Calculated properties

- H$_{2}$O$_{2}$ oxidation of the Si–H bond of the Si model cluster SiH(SiH$_{3}$)F–H in water, multistep oxidation in 1 M etchant with 3 extra explicit solvent waters: DLPNO-CCSD(T)/CBS//B3LYP-D4 plus ωB97M-V/SMD solvation (remark: this method missed its lab check; in ωB97M-V/SMD it lies below a neighboring minimum, so is no barrier from that side) first transition-state free energy with respect to infinitely separated reactants (silicon–oxygen bond formation and hydrogen transfer, 25 °C) 51.0 kJ/mol
- rock-salt phase of ZnO containing 8.33 at.% Li (cation basis) with a compensating O-site vacancy fraction of 4.17%, no applied stress, one SQS realization with cell contents Zn$_{44}$Li$_{4}$O$_{46}$: HSE06 on r²SCAN+rVV10 geometries (remark: not checked against measurements) ΔE$_{v}$ relative to wurtzite (anion alignment) 0.09 eV, conduction-band offset relative to the wurtzite phase, aligned at the anions -0.05 eV
- gaseous SiBr(CH3)2(N(CH3)2): ωB97X-D3(BJ) permanent dipole moment 2.44 D
- amorphous 2:1:3 indium-gallium-zinc oxide, O atom (bonded to 3 In and 1 Zn; 3.56 Å from the defect) at an O vacancy holding one H (charge +1; as H on metal; the missing O was bonded to 2 In and 2 Zn; nearest metals Zn at 2.0 Å, In at 2.3 Å, In at 2.3 Å, Zn at 3.0 Å and Zn at 3.1 Å): HSE06 on r²SCAN geometries (remark: such values missed their lab check; a learned potential made the glass) ¹⁷O quadrupole coupling C_Q (eQV_zz/h) 3.73 MHz
- HI adsorbed on Al/Cu-terminated η2-CuAl(001) (axes b < c < a): optB88-vdW//rev-vdW-DF2 (remark: the same calculation in rev-vdW-DF2 missed its lab check on binding energies; some starts fell apart, so it may be short-lived) harmonic ΔG$_{ads}$ at 200 °C, 10 Pa 0.62 eV, harmonic ΔG$_{ads}$ at 300 °C, 10 Pa 0.83 eV, harmonic ΔG$_{ads}$ at 400 °C, 10 Pa 1.04 eV
- an O vacancy near the interface of SiO2 on the polar faces of 4H-SiC (model 3), 3.1 Å into the amorphous SiO2 from interface 2, the C face, (000-1), of 4H-SiC against SiO2, at a site bonded to 2 Si, Fermi level at the VBM of 4H-SiC, against O2 molecules: HSE06 hybrid DFT (remark: one site in one model; not checked against measurements) E$_{form}$(q = 0) 5.16 eV
- polar Pca2₁ phase of ZrO$_{2}$ with 6.25 cat.% La and compensating vacancies on 1.56% of O sites, (001) film, +3% biaxial strain, Zr$_{30}$La$_{2}$O$_{63}$ SQS cell, homogeneous polarization switching via Pbcm with O crossing the cation planes: HSE06 on r²SCAN+rVV10 geometries (remark: not checked against measurements) ΔE$_{sw}$ (switching barrier) 187.3 meV per formula unit
- 4H-carborundum (space group P6$_{3}$mc), Mg substituting for Si complexed with Ga substituting for Si, 4H polytype, charge 0, spin 3/2, on the hexagonal site of Si and the quasi-cubic site of Si, about Cs symmetry, nucleus: C with 3 Si at 1.86 Å and 1 Mg at 2.17 Å, 3.34 Å from the atom with the most spin: PBEsol on HSE06 geometries ¹³C isotropic hyperfine parameter a$_{iso}$ 8.59 MHz, ¹³C anisotropic hyperfine parameter b (A∥ = a + 2b) 8.41 MHz, atomic spin population (Voronoi partitioning) 0.291 electrons
- 2-atom tin cluster supported on monolayer SnS$_{2}$ in the 1T phase, most stable three-dimensional or standing geometry: r²SCAN+rVV10 minimum intra-cluster Sn-Sn bond length 2.79 angstrom, minimum distance to surface S atoms 2.66 angstrom, q$_{B}$(cluster) 0.82 e, sum of the Hirshfeld spin moments of the cluster atoms 1.8 Bohr magnetons, adhesion energy relative to the free cluster frozen in its supported geometry (positive = bound) 1.10 eV
- reaction Si(SiH$_{3}$)F$_{2}$-SiH$_{3}$ + F⁻ (Si-Si cleavage, aqueous, Si cluster model), 4 additional explicit H₂O, etchant at 1 mol L⁻¹, associative reaction path: ωB97M-V/SMD//B3LYP-D4 (remark: this method missed its lab check) gas-phase electronic component of the free-energy barrier at 25 °C 126.7 kJ/mol, ΔΔG‡_solv (continuum model, 25 °C) -42.6 kJ/mol, ZPE correction to the activation free energy at 25 °C -23.2 kJ/mol, ΔH‡_thermal (25 °C, excl. ZPE) -1.7 kJ/mol, entropy correction (-TΔS) to the Gibbs activation energy at 25 °C 2.3 kJ/mol
- B diffusion along the Σ3(112)[1-10] symmetric tilt GB in bcc W: RPBE (remark: the same calculation in r2SCAN missed its lab check) E$_{segr}$ vs the solute in its ground-state site in bulk W (<0 = bound) -1.54 eV
- bulk ZrF4 (space group C2/c), etch reaction ZrF4(s) + 4 H2O(g) → Zr(OH)4(g) + 4 HF(g): r²SCAN+rVV10 overall reaction energy, normalised to the number of atoms removed 4.98 eV
- monoclinic zirconium(IV) oxide (space group P2$_{1}$/c), Se substituting for O, 3-fold Zr-coordinated O site, mean distance 2.09 Å, total magnetic moment 0 μB for q = +8 and 1 μB for q = +7: HSE06 hybrid DFT (remark: it has rearranged away from the named sites; one charge is never the lowest (negative U); an unsure charge correction; such values missed their lab check) lattice relaxation energy in charge state +8, starting from the relaxed structure of charge state +7 2.05 eV, dimensionless Huang–Rhys coupling constant S for the defect relaxing in charge state +8 from its charge +7 geometry 51, energy of the effective phonon mode at charge +8, 1D configuration coordinate for the +8/+7 transition 37 meV, lattice relaxation energy in charge state +7, starting from the relaxed structure of charge state +8 2.02 eV, dimensionless Huang–Rhys coupling constant S for the defect relaxing in charge state +7 from its charge +8 geometry 70, energy of the effective phonon mode at charge +7, 1D configuration coordinate for the +8/+7 transition 26 meV
- Ga$_{2}$O$_{3}$ glass, one Ar atom, at one supercell's bottleneck, with a closest Ar–O contact of 2.50 Å and its centre 1.81 Å from the nearest atom of the empty host: transition-state theory on r²SCAN+rVV10 (remark: not checked against measurements; a learned potential made the glass; bonds of the glass change; what the saddle joins is unconfirmed; a lower path may be missing; the top is approximate, as no saddle converged; uncertain by an order of magnitude or more; a real film may be far more permeable) log_10 of the 25 °C dilute-gas permeability through that cell, expressed in mol s⁻¹ m⁻¹ Pa⁻¹ -99.9, log_10 of the 200 °C dilute-gas permeability through that cell, expressed in mol s⁻¹ m⁻¹ Pa⁻¹ -68.2, log_10 of the 400 °C dilute-gas permeability through that cell, expressed in mol s⁻¹ m⁻¹ Pa⁻¹ -52.1
- In$_{2}$O$_{3}$ in the amorphous phase, O atom (bonded to 3 In; to 4 In without the defect; 3.06 Å from the defect) at an O vacancy holding two H (charge 0; as two H on metals; the missing O was bonded to 4 In; nearest metals In at 2.1 Å, In at 2.2 Å, In at 2.4 Å, In at 2.9 Å and In at 3.9 Å): LAK on r²SCAN geometries (remark: such values missed their lab check; a learned potential made the glass) ¹⁷O quadrupole coupling C_Q (eQV_zz/h) 4.58 MHz
- disilicon dinitride oxide (space group Cmc2$_{1}$), Co substituting for Si, charge +1, spin 3, about C1 symmetry, nucleus: Co with 1 O at 1.74 Å and 3 N at 1.80 to 1.91 Å, part of the defect and with the most spin: DD-PBE0 on HSE06 geometries (remark: transition-metal guests' couplings missed their lab check; the orbital term is left out, and may be large) ⁵⁹Co Fermi contact coupling constant -108 MHz, anisotropic ⁵⁹Co hyperfine parameter b (A∥ = a + 2b) 20.7 MHz